Calculated properties

O diffusion along the Σ19 (116)[1-10] symmetric tilt grain boundary in bcc W was studied in GGA-PBEsol (remark: the same calculation in r2SCAN missed its lab check), where its energy of the substitutional O above the most stable state of O there equals 0.95 eV and its energy of the interstitial O above the most stable state of O there equals 0.00 eV.

[Al(C6H4O2)3]³⁻(aq) (octahedral, singlet, ligand bound by 6 phenolic O; ligand, in any protonation state: catecholate) was studied in ωB97M-V/SMD//B3LYP-D4 with no outer waters, where its Wiberg bond order from Al to the ligand's phenolic O equals 0.41.

An O atom (bonded to 2 In and 1 Ga at 1.85 to 2.12 Å) in amorphous In-Ga-Zn oxide (In:Ga:Zn = 3:1:1) (defect-free, quenched sample 7) was studied in HSE06 on r2SCAN geometries (remark: such values missed their lab check; a learned potential made the glass), where its quadrupole coupling C_Q of ¹⁷O equals 4.42 MHz.

Within r2SCAN+rVV10, ZnO in the NaCl (B1) structure with 2.08% silicon on the metal sites and compensating metal vacancies on 2.08% of them (σ = 0, single SQS configuration, Zn46SiO48) is found to have an effective coordination number of Zn of 5.9, a mean bond length of Zn of 2.121 Å, an effective coordination number of Si of 6.0, a mean bond length of Si of 1.820 Å, an effective coordination number of O of 5.7 and a mean bond length of O of 2.108 Å.

The band of the rock of CH3 bonded to Mo and Si (mixed with the rock of CH3 bonded to Si; the higher in wavenumber of 2 such; one mode per cell) at the reacting site before the step F* + SiMe3* → SiMe3F (earlier: SiMe3F dissociates at its bond to F) on bare Mo(110) (1.1 nm² cell) was studied in GGA-PBEsol (remark: such values missed their lab check in r2SCAN+rVV10), where its harmonic wavenumber equals 823 cm-1.

gaseous Co(SiH3)(CO) (name: carbonyl(silyl)cobalt) was studied in binary-encounter-Bethe (BEB) theory on G0W0 levels//ωB97X-D3(BJ) (remark: not checked against measurements), where its electron-impact ionization rate coefficient (Maxwellian electrons, kT = 2 eV) equals 6e-16 m³/s, its electron-impact ionization rate coefficient (Maxwellian electrons, kT = 3 eV) equals 3.9e-15 m³/s, its electron-impact ionization rate coefficient (Maxwellian electrons, kT = 5 eV) equals 2.1e-14 m³/s and its electron-impact ionization rate coefficient (Maxwellian electrons, kT = 10 eV) equals 9.2e-14 m³/s.

an extra Mn atom in fluorosilicate glass (SiOF) with 7% F (charge +1, Fermi level at mid-gap, mean over cells' lowest sites) was studied in HSE06 on r2SCAN geometries (remark: not checked against measurements; the glass is a bond-switching model), where its solution energy (against a free Mn atom) equals -1.15 eV.

Within RPBE//rev-vdW-DF2, the dissociation of cyclo[CH(SiCl3)CHCHCHCH]* into cyclopentadienyl* and SiCl3* on the Si-terminated (021) surface of ZrSi2 (axes c < a < b) is found to have an activation barrier from the adsorbed reactant of 1.81 eV and an energy of the transition state relative to the gas-phase reactant of 1.82 eV.

interstitial hydrogen near the interface of a HfO2/SiO2 stack on Si0.75Ge0.25(001) strained to the Si lattice (0.0 Å into the Si0.75Ge0.25 from interface 1, the upper (001) face of Si0.75Ge0.25 against SiO2, bonded to 1 Ge + 1 Si at charge +1, bonded to 1 Si at charge -1) was studied in HSE (remark: one site in one model; this method missed its lab check), where its transition level above valence band of Si0.75Ge0.25 (+1/0) equals 0.50 eV, its transition level below conduction band of Si0.75Ge0.25 (+1/0) equals 0.41 eV, its transition level above valence band of amorphous SiO2 (+1/0) equals 4.72 eV, its transition level below conduction band of amorphous SiO2 (+1/0) equals 2.75 eV, its transition level above valence band of amorphous HfO2 (+1/0) equals 3.96 eV and its transition level below conduction band of amorphous HfO2 (+1/0) equals 1.60 eV.

A C atom (in CH3; bonded to 3 H, and to Ge of the surface) of the adsorbed product of the step AlMe3 → AlMe2* + Me* on pristine p(2×2)-reconstructed Ge(100) with buckled dimers (adsorbed at an areal density of 0.78/nm²) was studied in r2SCAN ΔSCF on r2SCAN+rVV10 geometries (remark: not checked against measurements; the product may have lower forms), where its core-level C 1s binding-energy shift (relative to C bonded to 3 H and Al in gaseous AlMe3) equals -0.87 eV, its initial-state part of the C 1s shift (relative to C bonded to 3 H and Al in gaseous AlMe3) equals 1.39 eV and its final-state (screening) part of the C 1s shift (relative to C bonded to 3 H and Al in gaseous AlMe3) equals -2.26 eV.

the reaction of adsorbed Ta(CH3O)3(NH2) with adsorbed H to form adsorbed Ta(CH3O)2(NH2) and CH3OH on the N-terminated (10-11) surface of ε-TaN was studied in harmonic transition-state theory on rev-vdW-DF2 (remark: this method missed its lab check on barriers; a much lower path may exist; only an estimate, as no saddle converged), where its log10 of the forward rate constant in s⁻¹ (200 °C, per site at unit coverages) equals -7.7, its log10 of the forward rate constant in s⁻¹ (300 °C, per site at unit coverages) equals -3.6, its log10 of the forward rate constant in s⁻¹ (400 °C, per site at unit coverages) equals -0.8 and its log10 of the backward rate constant in s⁻¹ (300 °C, per site at unit coverages) equals 9.6.

A nearest-neighbor B(Al)–Li(Al) pair in w-aluminium nitride (charge -1, spin 1/2, about C1 symmetry, nucleus: Al with 4 N at 1.88 to 1.93 Å, 4.31 Å from the atom with the most spin) was studied in DD-PBE0 on HSE06 geometries (remark: the isotropic part lacks core polarization), where its isotropic ²⁷Al hyperfine coupling a equals 9.17 MHz and its axial ²⁷Al hyperfine coupling b (A∥ = a + 2b) equals 2.75 MHz.